First-principles data

* free-standing (110) slab of monoclinic (P21/c) HfO2 with 6 cation layers, clean surface: PBEsol on r²SCAN+rVV10 geometries (remark: not checked against measurements) specific surface energy (mean of both faces) 1.52 J/m2, relative energy ΔE referenced to monoclinic P21/c bulk 598.5 meV per cation, magnitude of the vacuum potential step across the slab 0.00 eV
* vacuum-separated ZrO2 (001) slab containing 6 cation planes and constructed from the tetragonal structure (space group P42/nmc), indices for (a, b, c) = (3.6, 3.6, 5.2) Å, 4 H2O(ads) per 26 Å² on each side: HSE06 on r²SCAN+rVV10 geometries (remark: the same calculation in r2SCAN+rVV10 missed its lab check; it may have no barrier to the lower form; only metastable) specific surface energy (mean of both faces, relative to the crystal and free H2O at 0 K) -0.49 J/m2, adsorption energy per H2O relative to the bare film (negative if favorable) -0.712 eV
* free-standing (-111) slab of monoclinic (P21/c) Hf0.5Zr0.5O2 with 2 cation layers, clean slab, Hf planes alternating with Zr planes, in-plane lattice optimized, areas referred to the as-cut slab: PBEsol on r²SCAN+rVV10 geometries (remark: not checked against measurements) specific surface energy (mean of both faces) 1.02 J/m2, relative energy ΔE referenced to monoclinic P21/c bulk 701.8 meV per cation, magnitude of the vacuum potential step across the slab 0.12 eV